Computed values

DFT-HSE06 gives a neutral vacancy on the Po sublattice in a sheet of RhPoBr (cell size N_atoms = 36) a calculated widest gap near the Fermi level of 1.397 eV and a calculated gap between filled and empty levels of 1.397 eV.
r2SCAN50 predicts that InAl5N3As3 (Cm, No. 8) has a calculated widest gap near the Fermi level of 2.599 eV and a calculated gap between filled and empty levels of 2.599 eV.
DD-r2SCANH gives Au4Hf2ZrSn4 (Fmm2) a calculated widest gap near the Fermi level of 0.698 eV and a calculated gap between filled and empty levels of 0.698 eV.
DFT-PBEsol gives a Co substitutional on In in spinel cadmium indate (x_Co = 25%) (remark: doubtful) a calculated widest gap near the Fermi level of 0.903 eV.